| Crystal | System | Functional | Remark | ⟨ICOHP⟩ of F–Mo bonds, added F bound to 3 Mo [eV] | Mean fluorine–molybdenum bond order (ICOBI) for added fluorine bound to 3 Mo |
|---|---|---|---|---|---|
| Mo(110), with half a layer of O in threefold hollows (2×1), after adsorbing 10.7 F per nm² | 1.12 nm² cell | r²SCAN+rVV10 | a rebuilt layer, which a real surface needn't reach; from a provisional projection | -2.01 | 0.22 |